{"formula": "solid-state FeRu₂(CO)₁₂", "case": "molecular crystal, space group Aea2, 4 formula units per primitive cell", "xc": "rev-vdW-DF2", "mean distance between bonded iron and carbon atoms [Å]": 1.785, "mean distance between bonded ruthenium and carbon atoms [Å]": 1.933, "mean distance between bonded iron and ruthenium atoms [Å]": 2.772, "mean Ru-Ru bond length [Å]": 2.835, "intermolecular d_min(O···C) [Å]": 3.12, "smallest intermolecular C–C separation [Å]": 3.52}
{"formula": "solid Fe(C4H6)(CO)3 (C4H6 has SMILES C=CC=C)", "case": "molecular crystal, space group P212121", "xc": "rev-vdW-DF2", "mean distance between bonded iron and carbon atoms [Å]": 1.951, "intermolecular d_min(O···H) [Å]": 2.40, "intermolecular d_min(C···H) [Å]": 2.87, "smallest intermolecular C–C separation [Å]": 3.51, "intermolecular d_min(Fe···C) [Å]": 4.25}